DFT results

When a (0001) slab of Pr3Nd2Ge3 (#193) is calculated with r2SCAN meta-GGA, the WF is 2.4 eV.
We ran r2SCAN meta-GGA on a (001) slab of RuIr3O8 (#71) and found that its WF is 6.0 eV.
We ran r2SCAN meta-GGA on a (21-30) slab of hexagonal PtPb and found that its WF is 4.3 eV.
We ran DFT (PBEsol) on a (21-31) slab of CaRh2Zn3 (#191) and found that its WF is 4.0 eV.
When the (112) surface of RbCa2Au4 (Immm) is calculated with r2SCAN meta-GGA, the WF is 2.8 eV.
We ran r2SCAN meta-GGA on a (001) slab of Ni6Au11Ge7 (#4) (spin-restricted) and found that its WF is 5.0 eV.
We ran r2SCAN meta-GGA on a (11-20) slab of Ir2SnTe (#187) and found that its WF is 4.7 eV.
We ran r2SCAN meta-GGA on the (001) surface of InAl4 (R-3m) and found that its WF is 4.0 eV.
When a (011) slab of MnTa3O6 (#71) is calculated with r2SCAN meta-GGA, the WF is 3.3 eV.
We ran r2SCAN meta-GGA on a (105) slab of LiTa3Ru4 (#139) and found that its WF is 3.8 eV.
We ran DFT (PBEsol) on a (111) slab of Y2GaSn (#11) and found that its WF is 3.8 eV.
We ran DFT-LDA on the (113) surface of TiPt5Si (P4/mmm) and found that its WF is 5.5 eV.
We ran r2SCAN meta-GGA on a (110) slab of NiCuZn2 (#225) (spin-restricted) and found that its WF is 4.8 eV.
When a (010) slab of ZrCoH3 (#63) is calculated with r2SCAN meta-GGA, the WF is 3.2 eV.
We ran r2SCAN meta-GGA on a (001) slab of AcNi2As2 (#62) (spin-restricted) and found that its WF is 3.1 eV.
We ran r2SCAN meta-GGA on a (010) slab of Zr5Ir3Au7 (#8) and found that its WF is 4.4 eV.
We ran r2SCAN meta-GGA on a (11-20) slab of GdB2 (#191) and found that its WF is 2.9 eV.
We ran r2SCAN meta-GGA on a (10-10) slab of Pt3AgSn4 (#164) and found that its WF is 4.4 eV.
When a (103) slab of CaGdPt2 (#123) is calculated with r2SCAN meta-GGA, the WF is 3.2 eV.
We ran r2SCAN meta-GGA on the (116) surface of Pt11Ge6 (P-4m2) and found that its WF is 5.1 eV.
We ran r²SCAN+rVV10 on a (10-11) slab of MoB4 (#194) and found that its WF is 5.2 eV.
When a (013) slab of TaNiP (#62) (spin-restricted) is calculated with r2SCAN meta-GGA, the WF is 4.4 eV.
When a (101) slab of L10 NiPt is calculated with r2SCAN meta-GGA, the WF is 5.0 eV.
When a (110) slab of L12 YPt3 (#221) is calculated with r2SCAN meta-GGA, the WF is 4.3 eV.
When a (10-12) slab of Pd5Tl3 (#164) is calculated with r2SCAN meta-GGA, the WF is 4.2 eV.
We ran r2SCAN meta-GGA on a (01-15) slab of Ti3Co4Ga (#166) and found that its WF is 3.8 eV.
We ran r2SCAN meta-GGA on the (10-11) surface of Th2NS (R-3m) and found that its WF is 2.8 eV.
We ran r2SCAN meta-GGA on a (001) slab of perovskite CaNbO3 and found that its WF is 2.8 eV.
When a (0001) slab of Sr2N (#166) is calculated with r²SCAN+rVV10, the WF is 3.4 eV.
When a (010) slab of Cu3Ta2O8 (#2) is calculated with DFT (PBEsol), the WF is 6.1 eV.
We ran r2SCAN meta-GGA on a (111) slab of Pt4Si (#65) and found that its WF is 5.2 eV.
When a (110) slab of MgFe2Ir4Be (#141) is calculated with r2SCAN meta-GGA, the WF is 4.8 eV.